Formula	System	Functional	Remark	¹⁷O NMR quadrupolar coupling parameter C_Q [MHz]
low-density amorphous structure of InGaZnO$_{4}$ at 5.53 grams per cubic centimetre	O atom (bonded to 1 Ga and 2 Zn; 3.07 Å from the defect) at an O vacancy (charge 0; the missing O was bonded to 2 In and 1 Ga; nearest metals Ga at 1.8 Å, In at 1.8 Å, In at 2.7 Å, Ga at 2.9 Å and Zn at 3.3 Å)	LAK on r2SCAN geometries	such values missed their lab check; a learned potential made the glass	4.44